First-principles data

compound & space group & system & functional & remark & result \\
\hline
gaseous [Ag(NH2)]2 & - & - & PBE0-D3(BJ) & - & d$_{min}$(Ag-N), central atom to ligand 2.224 Å; r$_{max}$(Ag–N), central atom to ligand 2.227 Å; IAO partial charge of the central Ag atom 0.56 e; central-atom Ag charge from Bader charge analysis 0.48 e; M···M distance (M = central atom) 2.741 Å \\
a-Ta$_2$O$_5$ with an OH site density of 4.7 sites/nm² & - & bis(ethylcyclopentadienyl)ruthenium adsorbed on a full inhibitor layer of butanethiol (bound by BuSH + OH* → C4H9S* + H2O; 3.1 per nm²), less one molecule per cell,, slab cell with a surface area of 1.27 nm² & transition-state theory on HSE06-D3(BJ)//r²SCAN+rVV10 & not checked against measurements; one patch of a glass that a learned potential made; the slab has a lower form; with estimated vibrations & molecular desorption activation energy from the local Arrhenius slope at 250 °C 1.46 eV; log10 k$_{des}$ (k$_{des}$ in s⁻¹) for desorption of the intact molecule at 150 °C 0.8; log10 k$_{des}$ (k$_{des}$ in s⁻¹) for desorption of the intact molecule at 250 °C 4.2; log10 k$_{des}$ (k$_{des}$ in s⁻¹) for desorption of the intact molecule at 350 °C 6.4 \\
amorphous Si$_3$N$_4$ network & - & one H2 molecule, lowest-energy interstitial site of one cell, centre 2.39 Å from the nearest pristine host atom, shortest contact with the host H···N 2.24 Å, static configuration & r²SCAN+rVV10 & a learned potential made the glass; for the intact gas, which may also react with the glass & overall charge on the molecule by Bader partitioning -0.03 e; separation of the bonded atoms in the molecule 0.744 Å; max. glass-atom displacement 0.07 Å; strain energy stored in the glass 0.03 eV \\
silylation channel of the gas-phase RhCl(PF3)2 + Si2H6 reaction leading to Rh(SiH3)(PF3)2 + SiH3Cl & - & - & CCSD(T)//ωB97X-D3(BJ) & not checked against measurements & enthalpy of reaction at 298 K -40.2 kJ mol⁻¹ \\
aqueous [Al(H3SiO4)2(H2O)4]⁺ & - & octahedral, singlet, ligand bound by 2 O, protonated at O ×6; ligand, in any protonation state: silicate & ωB97M-V/SMD//B3LYP-D4 with 12 explicit outer waters & - & net IAO charge on the outer-sphere waters 0.44 e \\
low-density amorphous InGaZnO$_4$ (4.75 g/cm³) & - & O atom (bonded to 2 In and 1 Zn; 3.81 Å from the defect) at an O vacancy holding one H (charge -1; as H on metal; the missing O was bonded to 2 In and 1 Zn; nearest metals Zn at 1.8 Å, In at 2.3 Å, In at 2.3 Å, Ga at 3.2 Å and Ga at 3.7 Å) & r2SCAN meta-GGA & such values missed their lab check; a learned potential made the glass; metals trap two of the electrons, and in HSE06 such forms are almost never as stable as charge +1 & electric quadrupole coupling constant C_Q of the O-17 nucleus 4.09 MHz; η$_Q$ 0.40 \\
aqueous half-reaction [SnF2(H2O)4]²⁺ + 2 e⁻ ⇌ [SnF2(H2O)] + 3 H2O & - & - & r²SCAN-D4/SMD//B3LYP-D4 with 12 explicit outer waters & the method's mean absolute error on like measurements is 0.30 V & E⁰ vs. standard hydrogen electrode 0.09 V \\
the reaction SiHCl* → SiH* + Cl* on Ni(111) & - & - & rev-vdW-DF2 & this method missed its lab check & E$_a$ from the adsorbed reactant 0.11 eV \\
ZrO$_2$ in the tetragonal P42/nmc phase with 9.38% germanium substitution on the cation sublattice & - & unstressed, disorder represented by a single Zr$_{29}$Ge$_3$O$_{64}$ quasirandom cell & r2SCAN meta-GGA & not checked against measurements & computed band gap (counting any defect levels) 4.63 eV \\
amorphous InGaZnO_x (In/Ga/Zn molar ratio 4/1/1) & - & In atom (bonded to 5 O; 3.73 Å from the defect) at interstitial H (charge -1; as H on metal; nearest metals Zn at 1.6 Å, In at 1.8 Å, In at 3.0 Å, Ga at 3.2 Å and In at 3.2 Å) & LAK on r²SCAN geometries & such values missed their lab check, which had only other elements; a learned potential made the glass; usually not the lowest form at this charge & ¹¹⁵In NQCC (C_Q) 111 MHz \\
aqueous-phase Si–C scission by OH⁻ in the Si(CH$_2$SiH$_3$)F$_2$-CH$_2$SiH$_3$ cluster model of SiC or SiCO & - & with 3 extra explicit water molecules and 1 M etchant, via an associative route & r²SCAN-D4/SMD//B3LYP-D4 & this method missed its lab check & G(reactant complex) − G(separated reactants) at 25 °C 28.1 kJ mol⁻¹; ΔG$_{TS1}$ referenced to the separate reactants (Si–O bond making and H transfer, T = 25 °C) 41.2 kJ mol⁻¹; Gibbs energy of the addition intermediate at 25 °C measured from the isolated reactants -20.0 kJ mol⁻¹; ΔG‡(TS2) with respect to the separated reactants for Si–C scission with H transfer at 25 °C 93.6 kJ mol⁻¹; Gibbs energy ΔG of the post-reactive complex relative to the reactants at infinite separation (25 °C) -106.2 kJ mol⁻¹ \\
reaction cod* → cyclo[CH2CH2CHCHCH2CHCHCH]* + H* on Cu(111) & - & cod: 1,5-cyclooctadiene & r²SCAN+rVV10//rev-vdW-DF2 & the same calculation in rev-vdW-DF2 missed its lab check & E$_a$ from the adsorbed reactant 0.88 eV; apparent activation barrier, referenced to the gas-phase reactant -0.06 eV \\
cubic cobalt silicide CoSi$_2$ & Fm$\bar{3}$m & freestanding (111) thin film (t = 3.07 nm), 30-atomic-layer slab, both surfaces Si-terminated, unrelaxed spacing of 0.77 Å to the subsurface Co layer, T = 300 K, transport along [1$\bar{2}$1] & PBEsol on rescaled r²SCAN geometries & not checked against measurements & conductance per unit width in the ballistic limit (Fermi energy shifted by -0.2 eV) 31.3 G₀/nm; conductance per unit width in the ballistic limit (Fermi energy shifted by -0.1 eV) 30.6 G₀/nm; conductance per unit width in the ballistic limit (Fermi energy shifted by +0.1 eV) 28.5 G₀/nm; conductance per unit width in the ballistic limit (Fermi energy shifted by +0.2 eV) 26.3 G₀/nm \\
a-SiO$_2$ terminated by OH at an areal density of 4.1 nm⁻² & - & gain peak (mostly the rock of CH3 bonded to N; the higher in wavenumber of 2 such) in the infrared difference spectrum (after less before, reacting groups only, field normal to the surface, 20 cm-1 line width) of the step O-H* + SiMe3(NMe2) → O-SiMe2(NMe2)* + CH4, A$_{cell}$ = 1.5 nm² & r²SCAN+rVV10 & such values missed their lab check in r2SCAN+rVV10; one small patch, and a learned potential made the glass; noisy force constants; the product may have lower forms & harmonic vibrational wavenumber ν̃ 1285 cm⁻¹ \\
[CeF2(H2O)6]²⁺ complex in water & - & snub disphenoid, spin singlet & ωB97M-V/SMD//B3LYP-D4 with no outer waters & - & IAO-derived charge on the cerium atom 1.49 e; mean IAO partial charge on the F ligands -0.39 e; average H2O ligand charge (IAO) 0.22 e; highest IAO charge on any H atom 0.438 e \\
gas-phase reaction SnH2(NCMe) → SnH2 + MeCN & - & NCMe: acetonitrile & CCSD(T)//PBE0-D3(BJ) & not checked against measurements & BDE at 298 K 53.9 kJ mol⁻¹ \\
gaseous MoCl4I & - & name: tetrachloroiodomolybdenum & binary-encounter-Bethe (BEB) theory on Hartree-Fock orbitals with an ωB97M-V threshold & not checked against measurements; its ionization threshold is unsure; Hartree-Fock's electronic state may differ from DFT's & k$_{ion}$ (Maxwellian electrons, k$_{BT}$ = 2 eV) 4.3e-16 m³/s; k$_{ion}$ (Maxwellian electrons, k$_{BT}$ = 3 eV) 3.9e-15 m³/s; k$_{ion}$ (Maxwellian electrons, k$_{BT}$ = 5 eV) 2.7e-14 m³/s; k$_{ion}$ (Maxwellian electrons, k$_{BT}$ = 10 eV) 1.4e-13 m³/s \\
the first transition state in the aqueous cleavage of the Zn-O bond of Zn(OH)(H2O)2-OSn(OH)3 (a cluster model of an oxide of In, Ga, Zn or Sn, such as IGZO or ITO) by F⁻ & - & 3 further explicit waters, etchant at 1 mol/L, a path on which the metal first binds the new group; at this point: Zn-F forms & B3LYP-D4/C-PCM & - & r(Zn–O_leaving) 2.010 Å; magnitude of the unstable-mode frequency 80 cm⁻¹; Zn-F distance (forming bond) 2.628 Å; forming bond–leaving group bond angle 68 deg \\
EtSH adsorbed on fluorinated α-Al2O3(0001), with 15.3 bridging F per nm² & - & coverage 0.73 per nm², intact & RPA@PBEsol//r²SCAN+rVV10 & not checked against measurements & E$_{ad}$ (negative values indicate attraction to the surface) -0.18 eV \\
gas-phase reaction Sb(OiPr)3 + H2O → Sb(OH)(OiPr)2 + iPrOH & - & - & CCSD(T)//PBE0-D3(BJ) & not checked against measurements & reaction enthalpy at 298 K 7.2 kJ mol⁻¹ \\
cubic Li-Mg-Pd-Sn compound LiMgPdSn & F$\bar{4}$3m & after r2SCAN structural relaxation & HSE06 hybrid DFT & - & ρλ at constant λ 12.0 ×10⁻¹⁶ Ω m² \\
Si$_2$H$_6$ on F/Ir(111) at an F precoverage of 13.6 atoms/nm² & - & lateral cell area: 1.03 nm² & rev-vdW-DF2 & this method missed its lab check on clean surfaces; an adsorbed state may be short-lived; it may split as it lands & adsorption energy, with more negative values meaning stronger binding -2.61 eV \\
zinc-blende SiGe & F$\bar{4}$3m & H-O pair (H$_{\mathrm{i}}$–O$_{\mathrm{i}}$), an ordered alloy, charge 0, spin 1/2, about Cs symmetry, nucleus: Si with 4 Ge at 2.40 Å, 6.0 Å from the atom with the most spin, mean of 2 alike & DD-PBE0 on HSE06 geometries & this charge is never the stable one; the isotropic part lacks core polarization & isotropic part of the ²⁹Si hyperfine tensor -13.8 MHz; b(²⁹Si) (A∥ = a + 2b) -2.15 MHz \\
gas-phase reaction Ti(C5Me5)(OMe)3 + H2O → Ti(C5Me5)(OH)(OMe)2 + MeOH & - & - & PBE0-D3(BJ) & not checked against measurements & reaction enthalpy at 298 K 10.4 kJ mol⁻¹; molar reaction entropy Δ_rS_m at 298 K and 1 bar 17 J/(mol K) \\